Computed values

compound	space group	system	functional	remark	result	expt.
Nb2Si3C5	I-4m2	-	r2SCAN meta-GGA	-	mass density 4.619 g/cm3; mean NN distance 1.950 angstrom; a 3.195 angstrom; cell length c 23.25 angstrom; mean Nb-site bond distance (CN = 4) 2.072 angstrom	-
Al$_2$Au$_5$Ca$_2$	P4/mmm	-	r2SCAN meta-GGA	-	mass density 10.18 g/cm3; mean NN distance 2.719 angstrom; a 4.591 angstrom; cell length c 8.658 angstrom; mean distance between the Au site and its first-shell neighbors 2.879 angstrom	-
AgAlSc$_4$Se$_8$	P$\bar{4}$2m	-	r2SCAN meta-GGA	-	mass density 3.874 g/cm3; mean NN distance 2.491 angstrom; a 5.988 angstrom; cell length c 11.31 angstrom; mean Sc-site bond distance (CN = 4) 2.581 angstrom	-
Ni3PtAu2Cu9	Cm	-	DFT (PBEsol)	-	mass density 11.92 g/cm3; mean NN distance 2.505 angstrom; a 4.569 angstrom; unit-cell parameter b 7.922 angstrom; cell length c 10.40 angstrom; conventional unit-cell parameter β 98.35 degrees	-
Ba$_3$Mg$_4$Na	P4/mmm	-	r2SCAN meta-GGA	-	mass density 2.862 g/cm3; mean NN distance 3.619 angstrom; a 4.217 angstrom; cell length c 17.36 angstrom; mean Na-site bond distance (CN = 8) 3.423 angstrom	-
BaAs	P-6m2	-	r2SCAN meta-GGA	-	mass density 4.819 g/cm3; mean NN distance 2.996 angstrom; a 5.177 angstrom; cell length c 6.302 angstrom; mean distance between the As site and its first-shell neighbors 2.604 angstrom	-
Ir$_2$Mo$_3$	P4/mmm	-	r2SCAN meta-GGA	-	mass density 14.79 g/cm3; mean NN distance 2.726 angstrom; a 2.736 angstrom; cell length c 20.17 angstrom; mean distance between the Mo site and its first-shell neighbors 2.825 angstrom	-
ordered Cd$_{0.25}$Hg$_{0.75}$S	Amm2	-	HSE06 hybrid DFT	-	mass density 6.733 g/cm3; mean NN distance 2.562 angstrom	-
AuCsTe	Cmcm	-	HSE06 hybrid DFT	-	mass density 5.668 g/cm3; mean NN distance 2.971 angstrom; a 7.734 angstrom; unit-cell parameter b 8.963 angstrom; cell length c 7.733 angstrom; mean Te-site bond distance (CN = 2) 2.594 angstrom	-
AgCo$_4$Ni$_3$	P3m1	-	r2SCAN meta-GGA	-	mass density 9.368 g/cm3; mean NN distance 2.461 angstrom; a 2.538 angstrom; cell length c 16.52 angstrom; mean Ag-site bond distance (CN = 12) 2.645 angstrom	-
Mo$_{15}$Ta	Pm$\bar{3}$m	-	r2SCAN meta-GGA	-	mass density 10.68 g/cm3; mean NN distance 2.727 angstrom; a 6.317 angstrom; mean Ta-site bond distance (CN = 8) 2.751 angstrom	-
Sc3Ni2Zn	P4/mmm	-	DFT (PBEsol)	-	mass density 5.446 g/cm3; mean NN distance 2.731 angstrom; a 3.180 angstrom; cell length c 9.578 angstrom; mean Ni-site bond distance (CN = 8) 2.715 angstrom	-
GaLaZn	Imma	-	r2SCAN meta-GGA	-	mass density 7.165 g/cm3; mean NN distance 2.943 angstrom; a 5.505 angstrom; unit-cell parameter b 5.787 angstrom; cell length c 7.974 angstrom; min. NN distance for Ga 2.821 angstrom	-
NpNi2Si2	I4/mmm	-	DFT (PBEsol)	not the ground state	mass density 9.460 g/cm3; mean NN distance 2.426 angstrom; a 3.877 angstrom; cell length c 9.590 angstrom; mean Ni-site bond distance (CN = 4) 2.286 angstrom	a = 3.935, c = 9.466 Å (ThCr2Si2 type)
CMo$_2$N$_2$Nb$_2$	Imm2	-	r2SCAN meta-GGA	-	mass density 8.559 g/cm3; mean NN distance 2.153 angstrom; a 4.309 angstrom; unit-cell parameter b 4.344 angstrom; cell length c 8.660 angstrom; mean distance between the Mo site and its first-shell neighbors 2.183 angstrom	-
CeMgNi	P$\bar{6}$2m	-	r2SCAN meta-GGA	-	mass density 6.105 g/cm3; mean NN distance 2.772 angstrom; a 7.418 angstrom; cell length c 3.820 angstrom; mean Mg-site bond distance (CN = 12) 3.057 angstrom	-
AlCo$_3$Ge$_2$WZr$_2$	Pm	-	DFT (PBEsol)	-	mass density 9.163 g/cm3; mean NN distance 2.487 angstrom; a 6.180 angstrom; unit-cell parameter b 3.815 angstrom; cell length c 6.190 angstrom; conventional unit-cell parameter β 117.3 degrees	-
Cd$_5$HgS$_2$Te$_4$	P3m1	-	DFT (PBEsol)	-	mass density 5.965 g/cm3; mean NN distance 2.671 angstrom; a 4.435 angstrom; cell length c 21.85 angstrom; mean distance between the Hg site and its first-shell neighbors 2.545 angstrom	-
Cu$_2$ZnSnS$_4$ (copper zinc tin sulfide)	Aem2	-	r2SCAN meta-GGA	-	mass density 4.549 g/cm3; mean NN distance 2.296 angstrom; a 7.682 angstrom; unit-cell parameter b 7.747 angstrom; cell length c 10.78 angstrom	Cu2ZnSnS4 (tetragonal, I-4): density = 4.49 g/cm³ (directly measured density)
BaBiS$_3$	P$\bar{1}$	-	DFT (PBEsol)	-	mass density 5.400 g/cm3; mean NN distance 2.731 angstrom; a 6.315 angstrom; unit-cell parameter b 7.508 angstrom; cell length c 7.521 angstrom; mean S-site bond distance (CN = 2) 2.694 angstrom	-
CdIn$_2$Te$_2$	P2$_1$/m	-	DFT (PBEsol)	-	mass density 6.707 g/cm3; mean NN distance 2.907 angstrom; a 6.459 angstrom; unit-cell parameter b 4.242 angstrom; cell length c 10.91 angstrom; conventional unit-cell parameter β 98.34 degrees	-
CoGa$_5$LaNi	C2/m	-	r2SCAN meta-GGA	-	mass density 7.472 g/cm3; mean NN distance 2.439 angstrom; a 7.957 angstrom; unit-cell parameter b 9.748 angstrom; cell length c 7.959 angstrom; conventional unit-cell parameter β 119.4 degrees	-
AlAsB$_3$N$_3$	Pmm2	-	r2SCAN meta-GGA	-	mass density 3.608 g/cm3; mean NN distance 1.657 angstrom; a 2.578 angstrom; unit-cell parameter b 2.723 angstrom; cell length c 11.56 angstrom; mean distance between the N site and its first-shell neighbors 1.584 angstrom	-
Pt$_3$SnTe$_8$	P$\bar{3}$m1	-	r2SCAN+D3(BJ)	-	mass density 9.134 g/cm3; mean NN distance 2.770 angstrom; a 4.068 angstrom; cell length c 21.88 angstrom; mean Te-site bond distance (CN = 3) 2.772 angstrom	-
Ni7Mg	Fm-3m	+1% biaxial strain in the (001) plane	DFT (PBEsol)	-	mass density 8.230 g/cm3; mean NN distance 2.485 angstrom; shortest Ni–X distance (X in the first shell) 2.485 angstrom; longest Ni–neighbour distance in the first coordination sphere 2.513 angstrom; strain perpendicular to the (001) plane -1.249 %	-
Ag2Ga2SSe3	P1	P1 order with 58% unlike pairs	r2SCAN meta-GGA	-	mass density 5.385 g/cm3; mean NN distance 2.386 angstrom; a 7.057 angstrom; unit-cell parameter b 7.144 angstrom; cell length c 8.137 angstrom	-
O$_6$TeW	P2/m	-	r2SCAN meta-GGA	-	mass density 5.787 g/cm3; mean NN distance 1.894 angstrom; a 7.276 angstrom; unit-cell parameter b 7.574 angstrom; cell length c 7.314 angstrom; conventional unit-cell parameter β 119.5 degrees	-
Cl$_6$Cs$_2$KRh	Fm$\bar{3}$m	-	r2SCAN meta-GGA	-	mass density 3.420 g/cm3; mean NN distance 2.699 angstrom; a 10.64 angstrom; mean K-site bond distance (CN = 6) 2.967 angstrom	-
Ga$_2$Ni$_3$Se$_2$	R$\bar{3}$m	-	r2SCAN meta-GGA	-	mass density 7.377 g/cm3; mean NN distance 2.378 angstrom; a 5.185 angstrom; cell length c 13.73 angstrom; mean distance between the Ga site and its first-shell neighbors 2.793 angstrom	-
HgPb$_2$SnTe$_4$	P2/m	-	r2SCAN meta-GGA	-	mass density 7.941 g/cm3; mean NN distance 3.154 angstrom; a 7.809 angstrom; unit-cell parameter b 4.507 angstrom; cell length c 7.865 angstrom; conventional unit-cell parameter β 110.0 degrees	-
PdRu$_3$Zr$_8$	P4/mmm	-	DFT (PBEsol)	-	mass density 8.442 g/cm3; mean NN distance 2.819 angstrom; a 3.267 angstrom; cell length c 21.00 angstrom; mean Zr-site bond distance (CN = 14) 3.106 angstrom	-
AcBa$_2$Cl$_2$LaO$_4$	Amm2	-	r2SCAN meta-GGA	-	mass density 5.453 g/cm3; mean NN distance 2.622 angstrom; a 5.937 angstrom; unit-cell parameter b 5.937 angstrom; cell length c 13.40 angstrom; mean Cl-site bond distance (CN = 22) 3.942 angstrom	-